Calculated properties

At the r²SCAN level, interstitial H near the Si(001)/SiO2 interface (position 0.6 Å into a-SiO2 from interface 1, 2 Si nearest neighbours at charge +1, 1 Si nearest neighbours at charge -1, EF at the top of the Si valence band, chemical potential set by H2 molecules) (remark: one site in one model; its rebonding leaves an atom further out short of a bond; not checked against measurements) shows a formation energy of the 0 charge state of 1.20 eV.
According to B3LYP-D4/C-PCM, the first transition state in the aqueous cleavage of the Si-Ge bond of SiH2(GeH3)-GeH3 (a cluster model of SiGe) by water (4 further explicit waters, in pure water, direct path with no adduct; at this point: Si-O forms, Si-Ge breaks and H transfer) has a Si-Ge bond distance (bond to the leaving group) of 3.595 angstrom, an abs(ν_imag) of 33 cm-1, an internuclear distance of the nascent Si–O bond of 1.703 angstrom and a bond angle between the attacking and departing groups of 166 degrees.
According to HSE06 ΔSCF, a Si atom (bonded to 4 C at 1.87 to 1.94 Å; 3.0 Å from the defect's centre; 3.4 Å into the 4H-SiC from the interface at the Si face (0001) of 4H-SiC) at interstitial H (charge +1; 4.6 Å into the 4H-SiC from the interface at the Si face (0001) of 4H-SiC) in a stack of Al2O3 on 4H-SiC(0001) (remark: atoms' shifts narrowly missed their lab check; one small model of the interface; the frozen core made Si's shifts 12% too large in test molecules) has a Si 2p XPS peak shift toward higher binding energy relative to the mean line inside defect-free 4H-SiC of 0.93 eV.
At the PBEsol + non-self-consistent spin-orbit coupling on rescaled r2SCAN geometries level, a free-standing 2.25 nm thick (100) film of HfN (Fm-3m) (10 atomic layers) shows an electronic density of states at the Fermi energy, N(EF) of 0.305 states/(eV atom).
At the harmonic transition-state theory on RPBE//rev-vdW-DF2 level, the dissociation of adsorbed SiClI into adsorbed SiI and Cl on the Si/Ti-terminated Ti5Si3(0001) surface (remark: the program warned about an electronic state; no saddle, and the path may rise further) shows a log10(k1/s⁻¹), forward step, T = 200 °C of 10.3, a log10(k1/s⁻¹), forward step, T = 300 °C of 10.8, a log10(k1/s⁻¹), forward step, T = 400 °C of 11.1 and a log10 kb (s⁻¹ per site, unit coverages) at 300 °C of 3.9.
At the r²SCAN level, P42/nmc HfO2 with S replacing 3.12% of the anions (supercell of Hf32O62S2, σij = 0 for all components) (remark: the same calculation in r2SCAN+rVV10 missed its lab check; the tetragonal cell is distorted, and is tetragonal only on average) shows a ΔE relative to the polar Pca2_1 phase of 55.7 meV per formula unit.
At the DD-r2SCAN level, Hf-site Sr adjacent to an interstitial Li atom in monoclinic HfO2 (total magnetic moment 1 μB for q = 0 and 0 μB for q = -1, metastable configuration at q = -1) (remark: one charge is never the lowest (negative U); from an extrapolated curve; such barriers missed their lab check, and real ones can be far lower) shows a Marcus barrier for conduction-band electron capture by the 0 charge state of 2.07 eV.
According to r²SCAN, Be interstitial in a-WSi2 (seeded in the largest open-volume sites and relaxed, site-averaged) (remark: this method missed its lab check; a learned potential made the glass; the glass settled further at some sites; single hops understate the barrier to diffusion) has an Em of the easiest single hop of 0.73 eV and an insertion energy at the transition state of the easiest hop, with respect to bulk Be of 0.71 eV.